With r2SCAN + harmonic transition-state theory, we obtain for N migration by the interstitial mechanism in W [Im-3m] (under 1 bar each of NH3 and H2, as if the solution stayed dilute and no compound formed) (remark: this method missed its lab check on diffusivities) a log₁₀[Φ/(atoms m⁻¹ s⁻¹)] at 100 °C of -17.1, a log₁₀[Φ/(atoms m⁻¹ s⁻¹)] at 400 °C of 1.1 and a log₁₀[Φ/(atoms m⁻¹ s⁻¹)] at 800 °C of 9.7.
With PBEsol + harmonic transition-state theory on rescaled r2SCAN geometries and vibrations, we obtain for Cl hopping between interstitial positions in Al3Sc [No. 221] (HCl and H2 partial pressures of 1 bar each, dilute-solution approximation, compound formation neglected) (remark: not checked against measurements) a log₁₀[Φ/(atoms m⁻¹ s⁻¹)] at 100 °C of -42.3, a log₁₀[Φ/(atoms m⁻¹ s⁻¹)] at 400 °C of -15.6 and a log₁₀[Φ/(atoms m⁻¹ s⁻¹)] at 800 °C of -3.1.